Simulation summary

- MnZr2Se4 (C2/m): r2SCAN, harmonic lowest Γ-point optical phonon frequency (r2SCAN, negative if imaginary) 90 1/cm, r2SCAN maximum zone-center phonon frequency without the nonanalytic correction 256 1/cm, min. cell-doubling phonon freq. (r2SCAN, imaginary as negative) 13 1/cm, largest-magnitude imaginary frequency in the r2SCAN phonon spectrum (shown as negative, 0 if none) 0 1/cm, maximum phonon frequency (r2SCAN) 265 1/cm, avg. phonon freq. (DFT, r2SCAN) 149 1/cm